Ti5AuZn4 (space group Pmmm) by r²SCAN -> largest on-site spin moment (sphere-integrated) 0.78 Bohr magnetons
Y6WO12 (space group R-3), interstitial yttrium by DD-RSH-CAM (remark: further charges may be stable) -> (2+/1+) thermodynamic transition level below the conduction band edge 1.68 eV
SrCaAg (space group I4mm) by r²SCAN -> free-carrier plasma frequency 4.06 eV, root mean square (RMS) electron velocity on the Fermi surface 5.76 ×10⁵ m/s, ρλ 19.2 ×10⁻¹⁶ Ω m², lowest Drude plasma frequency 3.72 eV, maximum plasma frequency 4.23 eV, ρλ along the most favorable axis 17.1 ×10⁻¹⁶ Ω m²
MnGe2 (space group C2/m) by r²SCAN -> stiffness coefficient c55 20.0 GPa, stiffness coefficient c25 7.4 GPa, stiffness coefficient c35 -11.3 GPa
Zn3InAlSe6 (space group R3) by r2SCAN+rVV10 and r2SCAN -> hole polaron effective mass 0.95 m0
tetragonal NbAs (001)/orthorhombic Ge2ON2 (010) interface by r2SCAN+rVV10 (remark: this method failed a lab check: work of separation) -> work of separation (WoS) 2.08 J/m^2
FeNpI6 (space group P-31m) by r2SCAN+U+rVV10 -> mean Bader effective charge QB of Fe 1.03 e, mean Bader effective charge QB of Np 1.88 e, mean Bader effective charge QB of I -0.48 e
AuC3NH5Cl (space group P21/m) by r2SCAN+rVV10 -> size of the Au NMR quadrupolar coupling CQ 827 MHz, maximum gold nuclear quadrupole resonance (NQR) frequency 414 MHz
HgBiAs (space group R3m) by r2SCAN+rVV10 -> mercury electric field gradient (Vzz) -5.58 ×10²¹ V/m², (Vxx − Vyy)/Vzz at the Hg site 0.00, size of the Hg NMR quadrupolar coupling CQ 52.2 MHz, maximum mercury nuclear quadrupole resonance (NQR) frequency 26.1 MHz
Cs2CoPu3O12 (space group P-1) by r2SCAN+U -> magnetic moment per atom 0.5 μB/atom
orthorhombic SnWO4 (010)/monoclinic NiWO4 (120) interface by r2SCAN+rVV10 with HSE06 band edges -> valence band offset (SnWO4 relative to NiWO4) 1.97 eV, conduction band offset (SnWO4 relative to NiWO4) -0.13 eV
TaPd5Pt2 (space group Pbam) by r²SCAN -> (Vxx − Vyy)/Vzz at the Ta site 0.19, platinum electric field gradient (Vzz) -9.82 ×10²¹ V/m², (Vxx − Vyy)/Vzz at the Pt site 0.07
rhombohedral LaAlO3 (space group R-3c), vacancy of Al next to interstitial H by PBE0 (remark: the host may rearrange around v_Al–H_i(+1); the host may rearrange around v_Al–H_i(0); a level of v_Al–H_i may be missing) -> (1+/0) thermodynamic transition level above the valence band edge 1.29 eV
marcasite FeTe2 (space group Pnnm), electrons by HSE06+SOC -> maximum PF/τ at 300 K 31 ×10¹⁰ W/(m K² s), maximum PF/τ at 600 K 75 ×10¹⁰ W/(m K² s), maximum PF/τ at 900 K 95 ×10¹⁰ W/(m K² s)
Cu2InAlSeS3 (space group P1) by GW (G₀W₀@r2SCAN) -> calculated minimum direct energy gap 1.87 eV, calculated band gap with SOC 1.87 eV, calculated spin-orbit-corrected direct band-gap energy 1.87 eV
AgZnInSe3 (space group Cm), zinc-site manganese, optimal growth conditions for forming the defect by r2SCAN+rVV10 with HSE06 band edges -> defect formation enthalpy with the Fermi energy at midgap 0.08 eV